Calculated properties

Task: estimate the PET-OMAD-S (machine-learned potential) result for CuAgGeS₃ (#1).
Answer: energy of mixing from Cu2GeS3 and Ag2GeS3 in the Imm2 structure 0.643 meV/atom